* elementary step Co(cyclo[C(CHCH3)CHCHCHCH])* → Co* + cyclo[C(CHCH3)CHCHCHCH]* over CoAl(110) with mixed Al/Co termination: harmonic transition-state theory on rev-vdW-DF2 (remark: this method missed its lab check on barriers; the program warned about an electronic state; the barrier may be far too high, as the path may not begin at the reactant's lowest pose) log10 of the forward rate constant in s⁻¹ at 200 °C 3.3, log10 of the forward rate constant in s⁻¹ at 300 °C 5.0, log10 of the forward rate constant in s⁻¹ at 400 °C 6.2, lg(k_rev/s⁻¹) at 300 °C, site-normalised, unit coverages 8.7